[r2SCAN] ordered Ta0.5Nb0.5SiP in P4mm, neutral phosphorus vacancy defect (VP) (next to 1 Nb, 4 P and 4 Ta), 24 atoms/cell: DOS near E_F (about ±0.4 eV) = 0.242 states/eV per atom
[HSE12s] Mo3 Nb1 S4 Se4 in Pmm2, neutral selenium on the molybdenum site (SeMo) (site 1 of 3), 24 atoms/cell: DOS near E_F (about ±0.4 eV) = 0.356 states/eV per atom
[LDA] MnAu7 in C2/m: DOS near E_F (about ±0.4 eV) = 0.341 states/eV per atom, spin polarization near E_F = -15.15 %, highest spin moment of any atom = 3.838 μB
[LDA] Al2 Rh1 in P-62m: DOS near E_F (about ±0.4 eV) = 0.293 states/eV per atom
[PBEsol] C7 Hf6 V1 in C2/m, neutral hafnium vacancy defect (Va_{Hf}) (site 3 of 3), 42 atoms/cell (remark: doubtful: the average over energy may be far from the value at the Fermi level itself, and can even change the other way): DOS near E_F (about ±0.4 eV) = 0.242 states/eV per atom
[LDA] Fe3 Mg2 P1 in R-3m (remark: not the ground state): DOS near E_F (about ±0.4 eV) = 0.857 states/eV per atom, spin polarization near E_F = -18.87 %, highest spin moment of any atom = 1.376 μB
[PBEsol] Au8 In3 in C2/m: DOS near E_F (about ±0.4 eV) = 0.294 states/eV per atom
[PBEsol] Au5 Cu1 Mg4 in P4/mmm, magnesium-site manganese (MnMg) (14-fold site), 25% Mn doping: DOS near E_F (about ±0.4 eV) = 0.332 states/eV per atom, spin polarization near E_F = -12.11 %, total magnetization of the cell = 4.095 μB, highest spin moment of any atom = 3.913 μB